DFT results

Q: What does HISS give for the (311) surface of Cu2O (Pn-3m) (3.8 Å film) (remark: doubtful: it includes the strain energy of another functional's geometry)?
A: The surface energy γ is 1.1 J m-2.

Task: estimate the r2SCAN+rVV10 result for a neutral H interstitial in Sr2SnI6 (R-3m) (36-atom cell, from the pure elements).
Answer: defect formation enthalpy ΔHf 2.0 eV